Computed values

When SnZnTe2 (R3m) (at 1 GPa) is calculated with rVV10, the volume is 32.9 Å³ per atom.

We ran DFT (PBEsol) on monoclinic TaNbPt2Pd8 (C2/m) and found that its volume is 15.0 Å³ per atom.

We ran PET-OMat-S (machine-learned potential) on hexagonal CaYB4 (P6/mmm) and found that its volume is 12.2 Å³ per atom.

We ran r²SCAN+rVV10 on AuNi2Zn (I-4m2) and found that its volume is 12.6 Å³ per atom.

When delta-Pd2Al3 is calculated with PET-OMAD-S (machine-learned potential), the volume is 15.8 Å³ per atom.

When monoclinic In2Ga2S3Te (Cm) is calculated with HSE06+D3(BJ), the volume is 24.9 Å³ per atom.

We ran PET-OMAD-S (machine-learned potential) on Cu2HgIn2Se3S2 (Cm) and found that its volume is 23.5 Å³ per atom.

We ran TM on tetragonal Sr2NbO4 (I4/mmm) (at a pressure of 5 GPa) and found that its volume is 14.2 Å³ per atom.

We ran N12 on Al4AsSbBi2 (P2/m) and found that its volume is 22.2 Å³ per atom.

When rhombohedral Lu2AsBi (R-3m) is calculated with revTPSS, the volume is 22.9 Å³ per atom.

When orthorhombic La4NiGa3 (Pmm2) is calculated with r²SCAN+rVV10, the volume is 26.0 Å³ per atom.

We ran DFT (PBEsol) on trigonal Ni2AgCuIn2 (P3m1) (biaxial ε∥ = -3%, (11-20) plane) and found that its volume is 14.4 Å³ per atom.